## 4H-SiC (P63mc, No. 186), carbon-site sodium, 4H, hexagonal C site, q=+2, 1 unpaired e⁻, Na in a vacancy–interstitial-like position, free-carrier scattering neglected, orientation average
PBEsol (partly with r²SCAN force constants) + T-matrix and Boltzmann transport results
remark: the same calculation in r2SCAN missed its lab check on dopants that give free carriers; the defect's scattering is probably a little low; leaves out scattering by the defect's spin or reorientation; may not be converged in the phonon mesh; from a small supercell, whose images affect the defect strongly; rough, as a distortion around the defect is nearly unstable; sensitive to a small gap between the defect's levels
lattice thermal conductivity κL (300 K, 1e17 defects/cm³): 422 W m-1 K-1
κ_lat(300 K) at a defect concentration of 1×10¹⁸ cm⁻³: 401 W m-1 K-1
phonon thermal conductivity at room temperature and a defect density of 1 × 10¹⁹ cm⁻³: 302 W m-1 K-1
phonon thermal conductivity at room temperature and a defect density of 1 × 10²⁰ cm⁻³: 133 W m-1 K-1